Calculated properties

With r2SCAN, we obtain for Cu₂ZnIn₂Se₃S₂ (space group Cm) a Γ-point frequency of the computational cell's topmost phonon branch of 333.1 cm⁻¹ and an E_mix (ref. Cu₂ZnIn₂S₅ and Cu₂ZnIn₂Se₅, both Cm) of 1.659 meV/atom.
With HISS, we obtain for In₆PAs₄Sb (space group P3m1) a theoretical band gap Eg of 0.36 eV.
With HSE06+D3(BJ), we obtain for ZrSn₂S₄Se₂ (space group Cm) (biaxially strained by +1.5% in the (010) plane) (remark: without LO-TO splitting) a top zone-centre optical mode of 337 cm⁻¹.
With HISS, we obtain for Ge5Sn3C6 (space group Cm) a theoretical band gap Eg of 0.00 eV.
With PET-MAD-S 1.6 (machine-learned potential), we obtain for Ga₅P₄Sb (space group Imm2) a bulk modulus B of 71 GPa.
Calculations on Ta₂Nb₃Bi (space group Amm2) with r2SCAN yield an E_f of 0.10 eV atom⁻¹.
Calculations on Sn₄Se₃S (space group Cm) with r2SCAN+rVV10 yield a S–neighbour distance averaged over the 3 closest atoms of 2.651 angstrom and a Se–neighbour distance averaged over the 3 closest atoms of 2.797 angstrom.
With PBEsol, we obtain for Na₂ScInI₆ (space group R3) a lowest optical phonon frequency at Γ (imaginary shown as negative) of 31.87 cm⁻¹, an average high-frequency dielectric constant of 5.185 and a static refractive index n(0) averaged over directions of 2.277.